Calculated properties

rVV10 gives SiSSe [Ima2] ((010) in-plane biaxial strain of +2%, no out-of-plane cell relaxation) (remark: doubtful: it relaxed to a cell whose proportions differ from the given one's by over 8%) a lowest optical phonon at the zone centre (negative if imaginary) of 59.23 cm⁻¹. r2SCAN predicts that AgCu2AsSe4 [I-42m] has a lowest optical phonon at the zone centre (negative if imaginary) of 24.21 cm⁻¹. PBEsol predicts that Be2PN3 [Cmc2_1] (ε_[001] = +0.75%, uniaxial) has a lowest optical phonon at the zone centre (negative if imaginary) of 314.5 cm⁻¹, a mean electronic relative permittivity of 4.687 and a long-wavelength refractive index (mean over directions) of 2.165. HSE06 gives TiMo2N [P4/nmm] a lowest optical phonon at the zone centre (negative if imaginary) of 109.8 cm⁻¹.